DFT results

Task: estimate the r2SCAN+D3(BJ)-ATM result for In$_{3}$Al$_{2}$Sb$_{2}$As$_{3}$ (R3m, No. 160) (ε_[1$\bar{1}$00] = -1%, uniaxial).
Answer: E$_{strained}$ − E$_{unstrained}$ 0.661 meV/atom and uniaxial stress σ (positive in tension) -0.769 GPa

Task: estimate the MACE-MPA-0 (machine-learned potential) result for MgCdPd$_{3}$Si (R3m, No. 160) (ε_[1$\bar{1}$00] = +1.6%, uniaxial).
Answer: E$_{strained}$ − E$_{unstrained}$ 1.672 meV/atom and uniaxial stress σ (positive in tension) 2.016 GPa